Simulation summary

amorphous phase of InGaZnO4 (270 K/ps quench), O atom (neighbours Ga at 1.89 Å (which has 4 O), Ga at 1.97 Å (4 O), In at 2.16 Å (4 O); 2.27 Å from the defect) at an O vacancy (charge +2; the missing O was bonded to 2 In and 1 Ga; nearest metals Ga at 2.1 Å, In at 2.4 Å, In at 2.8 Å, Ga at 3.5 Å and In at 3.8 Å), 1 eV broadening, energy scale calibrated to ZnO's measured peak | r2SCAN with a full core hole (remark: not checked against measurements; a learned potential made the glass; includes a lasting rearrangement of the glass) | X-ray absorption cross-section σ at O K-edge peak 1 of 3 1.12 Mb | X-ray absorption cross-section σ at the 2nd of 3 O K-edge peaks 0.54 Mb | O K-edge XANES peak cross-section (peak 3 of 3) 0.48 Mb